* ScAgCu2F8 (I-4): r2SCAN+D3(BJ)-ATM average volume per atom 12.1 Å^3/atom
* FeB-type MnB (Pnma), +0.75% uniaxial strain along [010]: PBEsol density of states within about 0.2 eV of the Fermi energy 0.593 states/eV per atom, spin polarisation near the Fermi level 30.87 %, largest single-site spin moment (m_max) 1.822 Bohr magnetons, strain energy 0.588 meV atom⁻¹, uniaxial stress σ (positive in tension) 3.309 GPa
* Li2InNiF8 (Cmmm): LDA magnetization M 0.08 Bohr magnetons per atom
* Sc5Ge3 (P6_3/mcm), +3% biaxial strain in the (0001) plane, other dimensions held: r2SCAN+SOC (remark: doubtful: the average over energy may be far from the value at the Fermi level itself, and can even change the other way) density of states within about 0.4 eV of the Fermi energy 0.647 states/eV per atom
* Rb4ZnCdGeSn (Cm), Cm order with 50% unlike pairs: B1WC calculated electronic band gap 1.02 eV
* MoPt3Si2 (P4/mmm): r2SCAN+rVV10 formation energy per atom -0.19 eV atom⁻¹
* Y4RuNi3 (I4/mmm): r²SCAN density of states within about 0.4 eV of the Fermi energy 0.593 states/eV per atom
* NaFeP (P4/nmm): PBEsol average volume per atom 15.8 Å^3/atom
* MnCo2Pd5 (Cmmm): SevenNet-0 (machine-learned potential) Voigt–Reuss–Hill shear modulus 36.50 GPa, polycrystalline Young's modulus (Hill) 99.57 GPa, Poisson's ratio (Hill) 0.364, polycrystalline longitudinal sound velocity 4.084 km s⁻¹, S-wave velocity of the polycrystalline material 1.888 km s⁻¹, Debye temperature from elastic constants 260.9 K
* RbSeO2F (P2_1/m): SevenNet-0 (machine-learned potential) (remark: without LO-TO splitting) highest phonon wavenumber at q = 0 (without LO–TO splitting) 850 cm-1
* C20H14F4O4 (P-1), at 1 GPa: rVV10 (remark: without LO-TO splitting) highest phonon wavenumber at q = 0 (without LO–TO splitting) 3180 cm-1
* Pb2CdSnSe4 (R-3m): SevenNet-l3i5 (machine-learned potential) elastic tensor component C44 26.97 GPa, Poisson's ratio (Hill) 0.331, polycrystalline longitudinal sound velocity 3.293 km s⁻¹, S-wave velocity of the polycrystalline material 1.655 km s⁻¹, Debye temperature from elastic constants 182.5 K
* Na2Ba2UO2S4 (P-1), +3.6% uniaxial strain along [001]: PBEsol harmonic average of the effective mass of holes over crystal directions 1.372 m_0, strain energy 3.760 meV atom⁻¹, uniaxial stress σ (positive in tension) 1.508 GPa
* scandium orthoaluminate (R-3c): HSE06 (remark: doubtful: the cell is unstable against strain in DFT) elastic tensor component C11 156.7 GPa, elastic tensor component C12 477.5 GPa, elastic tensor component C13 92.63 GPa, elastic tensor component C33 339.0 GPa, elastic tensor component C44 108.4 GPa
* Cd4SnSe2Te3 (R3m): LDA density of states within about 0.2 eV of the Fermi energy 0.155 states/eV per atom
* Pt2Ge2TeSe (P2_1), +2% uniaxial strain along [010]: r²SCAN calculated electronic band gap 0.19 eV
* hcp Ni (P63/mmc), +1.5% shear strain between [0001] and [1-100]: r²SCAN density of states within about 0.2 eV of the Fermi energy 1.514 states/eV per atom, avg. Fermi velocity vF 2.715 10⁵ m/s, spin polarisation near the Fermi level -80.68 %, largest single-site spin moment (m_max) 0.721 Bohr magnetons, strain energy 0.437 meV atom⁻¹, shearing stress 0.865 GPa; vs experimental value: unstrained Ni (fcc, Fm-3m): ordered moment = 0.6 μB (for Ni, 0 K, neutron diffraction)
* BeHgGe2As4 (Aem2): PBEsol calculated electronic band gap 0.00 eV
* LiAgSc2Se4 (I-4): r²SCAN average volume per atom 27.0 Å^3/atom
* Hg3Zn5S6Te2 (P3m1): PET-OMAD-S (machine-learned potential) elastic tensor component C44 16.34 GPa, Poisson's ratio (Hill) 0.350, polycrystalline longitudinal sound velocity 3.768 km s⁻¹, S-wave velocity of the polycrystalline material 1.808 km s⁻¹, Debye temperature from elastic constants 211.1 K
* LiGaSTe (P3m1): r2SCAN+D3(BJ) (remark: doubtful) average nearest-neighbor distance ⟨dNN⟩ 2.530 Å, unit-cell edge length c 16.70 Å
* Mg2SnSiN4 (I-4): r2SCAN+D3(BJ) (remark: doubtful: it includes the strain energy of another functional's geometry) formation energy per atom -0.95 eV atom⁻¹
* In2B2N3As (Imm2): HSE06 calculated electronic band gap 0.74 eV
* CaCuFeP2 (I-4m2): r2SCAN+SOC (remark: not the ground state) magnetization M 0.43 Bohr magnetons per atom